Simulation summary

BaLa2MnS5 (101) surface (space group I4/mcm), outermost layer S, subsurface BaMn, from the bulk band edges; DFT-r2SCAN; ionization energy: 4.39 eV
cubic In2O3, Pb substitutional on In, Wyckoff position 24d at (0.28, 0, 0.25); DFT-HSE06 (remark: further charges may be stable); transition level above valence band (+1/0): 2.57 eV; transition level below conduction band (+1/0): 0.03 eV
Ba2MgAs2 (010) surface (space group Cmc21), outermost layer Ba, subsurface As; r2SCAN+rVV10; surface energy: 0.77 J/m2
KLaSiS4 (space group P21/m), S vacancy, Wyckoff 4f, x = 0.5, y = 0.0, z = 0.23, most favourable chemical potentials for this defect; r2SCAN+rVV10 with HSE06 band edges (remark: further charges may be stable; The perfect crystal gains by a distortion that a defect or a carrier set off in another calculation, so it is probably unstable at 0 K, and these numbers are for the undistorted form); formation energy with Fermi level at valence band top (charge +2): -1.96 eV; formation energy with Fermi level at valence band top (charge +1): -0.13 eV; formation energy with Fermi level at valence band top (charge 0): 1.35 eV
Ag2Mg2SeO6 (010) surface (space group C2/m), outermost layer AgMg, subsurface 2 O; DFT-r2SCAN; outer atoms move out from slab middle (Ag): -0.09 Å; outer atoms move out from slab middle (Mg): -0.17 Å
benitoite-type KMgP3O9, antisite Mg on the K sublattice; DFT-HSE06; transition level above valence band (+1/0): 5.65 eV; transition level below conduction band (+1/0): 1.36 eV; transition level above valence band (0/-1): 6.15 eV; transition level below conduction band (0/-1): 0.87 eV
Al2Ti5N3 (0001) surface (space group R-3m), outermost layer Ti, subsurface N and Ti and, on the other side, outermost layer Al, subsurface Ti, N and Ti; DFT-r2SCAN; mean surface energy: 2.37 J/m²; mean tensile surface stress averaged over directions: 1.8 N/m
AgScSe2 (space group P-3m1), Mg substitutional on Sc; r2SCAN with HSE06 band edges; transition level above valence band (0/-1): 0.01 eV; transition level below conduction band (0/-1): 1.51 eV
IrGe (011) surface (space group Pnma), outermost layer Ge, subsurface Ir; DFT-r2SCAN; tensile surface stress averaged over directions: 0.4 N/m
Cu2TiSe3 (space group C2/m), Br on Se's site, site 4i at 0.09 0 0.84; r2SCAN with HSE06 band edges (remark: further charges may be stable); transition level above valence band (+1/0): 0.74 eV; transition level below conduction band (+1/0): 0.10 eV
α-quartz SiO2 (space group P3221), interstitial Cu atom neighboring a Ga substitutional on Si; PBE0; transition level above valence band (+1/0): 3.12 eV
Gd3Y13O24 (110) surface (space group C2), outermost layer Y, subsurface GdY2O6, from the bulk band edges; DFT-HSE06; electron affinity: 0.19 eV
La4Si2O7Se3 (space group I41/amd), antisite Se on the O sublattice, Wyckoff 8e, x = 0, y = 0.25, z = 0.14; r2SCAN with HSE06 band edges; zero phonon line (hole capture at charge -2): 2.65 eV; relaxation energy (hole capture at charge -2): 1.17 eV; mean phonon energy (hole capture at charge -2): 58 meV; lower bound on the Huang Rhys factor (hole capture at charge -2): 20.3; classical barrier to nonradiative capture (hole capture at charge -2): 0.46 eV; emission peak if radiative (hole capture at charge -2): 1.48 eV
Sb2S3 (space group C2/m), Sb vacancy, site 4i at 0.25 0 0.68; r2SCAN+rVV10 with HSE06 band edges (remark: further charges may be stable); transition level above valence band (+1/-3): 0.71 eV; transition level below conduction band (+1/-3): 1.05 eV
KNaTe (space group Pnma), Te vacancy; DFT-HSE06 (remark: further charges may be stable); transition level above valence band (+2/+1): 1.18 eV; transition level below conduction band (+2/+1): 1.71 eV; transition level above valence band (+1/0): 2.07 eV; transition level below conduction band (+1/0): 0.83 eV
ZnTe, Al migration by the interstitial mechanism, zinc-blende, charge +3; RPA+ on r2SCAN's orbitals (remark: In r2SCAN a form with the displaced host atom further from the guest, or the host further rearranged, lies up to 0.5 eV below the lowest compact form; this method missed its lab check); migration barrier (in all three dimensions): 1.05 eV